DFT results

Sr4SbPBr2 (space group P2/m) by HSE06 => theoretical band gap 1.59 eV
C16H16CdO10S (space group C2) by r2SCAN+rVV10 => theoretical band gap 3.82 eV
CsRbReS₄ (space group #11) by HSE06 => theoretical band gap 0.69 eV
CaAg2Sn (space group Pmmn) by HSE06 => theoretical band gap 0.00 eV
K₃H₅P₄O₁₄ (space group #15) by HSE06 => theoretical band gap 7.35 eV
Pa₂ClF₈ (space group #12) by HSE06 => theoretical band gap 0.00 eV
ThNiSi (space group #109) by HSE06 => theoretical band gap 0.00 eV
Rb₂H₄TeO₆ (space group #15) by HSE06 => theoretical band gap 4.78 eV
Mn₂ZrSnO₆ (space group #146) by HSE06 => theoretical band gap 3.71 eV
Ba2GdUO6 (space group C2/m) by r2SCAN+U => theoretical band gap 2.66 eV
alpha-MnCl₂·4H₂O by r2SCAN+U+rVV10 => theoretical band gap 4.39 eV
CrVO₃ (space group #2) by HSE06 => theoretical band gap 2.63 eV
Ac2SeO6 (space group Fm-3m) by HSE06 => theoretical band gap 4.71 eV
GaVMo₃S₈ (space group #160) by HSE06 => theoretical band gap 0.67 eV
Tb₂Ni₃Si₅ (space group #72) by r²SCAN (remark: 4f levels left out) => theoretical band gap 0.00 eV
RbHSO4 (space group P21/c) by HSE06 => theoretical band gap 7.39 eV
perovskite potassium vanadium trifluoride by HSE06 => theoretical band gap 3.69 eV
Ra3Mn2IrO9 (space group R-3m) by HSE06 => theoretical band gap 0.00 eV
PrTbNBr₃ (space group #12) by HSE06 (remark: 4f levels left out) => theoretical band gap 2.73 eV
Li₃LaSe₃ (space group #148) by r²SCAN => theoretical band gap 3.03 eV
Li₂OsO₄ (space group #2) by HSE06 => theoretical band gap 1.91 eV
Cs₃Ag₂F₉ (space group #164) by HSE06 => theoretical band gap 2.89 eV
CuTi₄N₃ (space group #194) by HSE06 => theoretical band gap 0.00 eV
TlAgF₂ (space group #38) by HSE06 => theoretical band gap 2.21 eV